| Compound | Symmetry | Method | Result | observed |
|---|---|---|---|---|
| HfSiO4 | I41/amd | HSE06 | calculated direct band gap 7.63 eV; calculated band-gap energy (incl. SOC) 7.24 eV | HfSiO4 (amorphous): band gap 6.0 eV |
| SrCa5O6 | C2/m | G0W0@r²SCAN (with r²SCAN's spin-orbit coupling added) | calculated smallest direct gap from G0W0 with spin-orbit coupling 6.60 eV; calculated difference between the direct and fundamental band gaps (G0W0+SOC) 0.32 eV | - |
| InSnTe | R-3m | r²SCAN+rVV10 | V/N 35.8 Å^3/atom | - |
| SrPd5 | P6/mmm | r²SCAN+rVV10 | mass density 9.39 g/cc; ΔE vs. competing phases -5 meV/atom; E_coh 4.39 eV per atom; total DOS at the Fermi energy 0.85 per eV per atom | density 9.266 g/cm³ (Cu5Ca type) |
| Zr2Al3 | Fdd2 | the RPA on the bulk modulus (on r²SCAN's orbitals) | random phase approximation (RPA) bulk modulus B 110.3 GPa | - |
| Tb5ThAs6 | C2/m | r²SCAN+rVV10 | V/N 25.0 Å^3/atom | - |
| HfTa2B4 | Immm | the RPA on the bulk modulus (on r²SCAN's orbitals) | random phase approximation (RPA) bulk modulus B 288 GPa | - |
| BaSrAuN | Cmcm | HSE06 | calculated band-gap energy 0.13 eV | - |